{"formula": "aluminum nitride", "case": "B_Al", "xc": "DD-RSH-CAM", "ZPL of the conduction-band-to-defect transition (initial charge state +1) [eV]": 5.03, "dFC (electron capture, initial charge state +1) [eV]": 1.42, "average vibrational quantum for electron capture by a centre of charge +1 [meV]": 62, "Huang–Rhys factor S (lower bound, electron capture, q = +1)": 22.8, "classical electron capture barrier for charge state +1 [eV]": 2.29, "luminescence peak if a centre of charge +1 captures an electron radiatively [eV]": 3.61}
{"formula": "a-Si2N2O slab carrying 1.7 NH2, 3.4 OH and 3.4 NH per nm² of surface", "case": "etch step (*N)(*O)2Si(NH2) + HF(g) + NH3(g) → (*O)2SiF(NH2) + *NH + NH3(g) (HF breaking the Si-N back bond, with NH3 as the proton's relay), at the Si that starts bonded to O at 1.63, O at 1.64, N at 1.71 and N at 1.72 Å, whose 1.72 Å bond breaks, 1.18 nm² cell", "xc": "HSE06-D3(BJ)//r²SCAN+rVV10", "remark": "not checked against measurements; its edge-sharing tetrahedra may be unusually reactive; one patch of a glass that a learned potential made; one site of one small amorphous model; the surface is metastable, as it has a lower form", "ΔE (separated reactants → separated products) [eV]": -0.44, "reaction energy from separated reactants to adsorbed products [eV]": -1.16, "energy required to desorb the volatile reaction product [eV]": 0.71}
{"formula": "Al(CH3CH(CH2)CH3)Cl adsorbed on Al/Cu-terminated θ-CuAl2(101)", "xc": "rev-vdW-DF2", "q_ads (Bader) [e]": 0.16, "adsorption-induced work function shift Δφ for a surface area of 1.41 nm² per adsorbate [eV]": -0.09, "highest harmonic wavenumber of the adsorbate [cm-1]": 3000}
{"formula": "zinc-blende SiGe", "sg": "F-43m", "case": "P on Si's site next to a vacancy of Ge, an ordered alloy, net spin 0 μB at charge -1 and 1 μB at charge -2", "xc": "DD-r²SCAN", "remark": "the same atoms are lower as another defect; other motions may carry the capture; such barriers missed their lab check, and real ones can be far lower", "hole capture barrier from Marcus theory (initial charge state -2) [eV]": 1.37}
{"formula": "clean (110) surface of molybdenum", "case": "band of the rock of CH3 bonded to N (the highest in wavenumber of 4 such; one mode per cell) at the reacting site before the step NMe2* → NMe* + CH3* (earlier: NMe2 is adsorbed alone), 1.1 nm² cell", "xc": "DFT-PBEsol", "remark": "not checked against measurements", "IR intensity per cell with the field normal to the surface [km/mol]": 5.9}
{"formula": "CFO adsorbed on Rh(100)", "xc": "optB88-vdW//rev-vdW-DF2", "remark": "the same calculation in rev-vdW-DF2 missed its lab check", "formation energy ΔEf with respect to gaseous H2O, CH4, HF and H2 [eV]": 1.18}
{"formula": "polar orthorhombic (Pca21) HfO2 with Gd on 12.5% of the cation sites and compensating vacancies on 3.12% of the O sites", "case": "(001) film at +2% biaxial strain, one quasi-random Hf28Gd4O62 cell, uniform polarization reversal with the polar and spacer layers swapping roles", "xc": "DFT (LDA)", "remark": "the same calculation in r2SCAN+rVV10 missed its lab check; real films switch at far lower fields", "intrinsic coercive field for forward switching, from the steepest slope of the energy path [MV/cm]": 12.4, "theoretical intrinsic coercivity from the steepest slope of the polarization-reversal path, backward [MV/cm]": 3.9}
{"formula": "rutile (titanium dioxide)", "case": "Au_Ti, net spin 0 μB at charge -1 and 1 μB at charge -2", "xc": "DFT-HSE06", "remark": "depends on the cell's size; a lower state was found; such energies were too low in their lab check", "vertical emission energy for radiative electron capture at charge state -1 [eV]": 0.11, "E_opt (vertical), electron photoionization to the conduction band from charge -2 [eV]": 2.21}